Calculated properties

Crystal; Space group; Functional; Calculated band-gap energy [eV]
tetragonal K2AsOF5; I4mm; hybrid DFT (HSE06); 5.6
orthorhombic Y2BiPuO8; Cmmm; hybrid DFT (HSE06); 1.0